We ran r²SCAN on a (10-10)-oriented hexagonal V2SiC surface [P6_3/mmc] and found that its surface energy is 2.05 J/m².
When the (4-1-32) facet of rhombohedral MgW6O12 (magnesium tungsten oxide) [R-3] is calculated with r²SCAN, the surface energy is 1.60 J/m².
When the (102) surface of SrMgCdP2 [P21/c] is calculated with GGA-PBEsol, the surface energy is 0.57 J/m².
We ran r²SCAN+rVV10 on the (0001) facet of hexagonal Sc5Bi3 intermetallic [P6_3/mcm] and found that its surface energy is 0.98 J/m².
We ran r²SCAN on the (21-30) facet of hexagonal LaNi2Ru3 intermetallic [P6/mmm] and found that its surface energy is 2.02 J/m².
When a (10-12)-oriented hexagonal Ni6GeP2 surface [P-62c] (no spin) is calculated with r²SCAN, the surface energy is 1.36 J/m².
When a (100)-oriented orthorhombic perovskite CdTiO3 surface [Pnma] is calculated with r²SCAN, the surface energy is 1.12 J/m².
We ran r²SCAN+rVV10 on a (110)-oriented B2 MgRh surface and found that its surface energy is 1.94 J/m².
When the (001) facet of monoclinic CsPd2As2 (cesium palladium arsenide) [C2/m] is calculated with GGA-PBEsol, the surface energy is 0.28 J/m².
When the (111) surface of Sr6SnO8 [Fm-3m] is calculated with r²SCAN, the surface energy is 1.26 J/m².
When the (010) facet of orthorhombic Tm3Ru intermetallic [Pnma] is calculated with r²SCAN, the surface energy is 1.16 J/m².
When a (100)-oriented rock salt SrO surface is calculated with r²SCAN, the surface energy is 0.62 J/m².
We ran r²SCAN+U on the (100) facet of tetragonal Zn2VF6 (zinc vanadium fluoride) [P4_2/mnm] and found that its surface energy is 0.73 J/m².
When a (0001)-oriented rhombohedral ZnScInSnO6 surface [R3] is calculated with r²SCAN, the surface energy is 1.52 J/m².
When the (11-2) facet of monoclinic NiV2O6 (nickel vanadium oxide) [C2/m] is calculated with r²SCAN+U+rVV10, the surface energy is 1.15 J/m².
When a (20-1)-oriented β-CsBiS2 surface is calculated with r²SCAN, the surface energy is 0.22 J/m².
When the (10-14) surface of Sc2CuAl3 [R-3m] is calculated with r²SCAN, the surface energy is 1.65 J/m².
We ran r²SCAN on the (001) facet of orthorhombic Ca7Cu8NiO16 (calcium copper nickel oxide) [Pmm2] (remark: may be polar) and found that its surface energy is 1.16 J/m².
We ran r²SCAN on the (10-12) facet of hexagonal LaAl3 intermetallic [P6_3/mmc] and found that its surface energy is 1.02 J/m².
When the (010) facet of orthorhombic W4Co2InSn intermetallic [Cmcm] is calculated with r²SCAN, the surface energy is 0.80 J/m².
We ran r²SCAN on a (310)-oriented ZnSc2Se4 spinel surface and found that its surface energy is 0.64 J/m².
We ran r²SCAN on a (001)-oriented monoclinic Ta36InSi17C18 surface [Cm] and found that its surface energy is 2.00 J/m².
When the (010) surface of MgNb2O4 [Pnnm] is calculated with r²SCAN (remark: may be polar), the surface energy is 1.97 J/m².
When the (31-1) facet of monoclinic Pd7B4 (palladium boride) [C2/c] is calculated with r²SCAN, the surface energy is 1.43 J/m².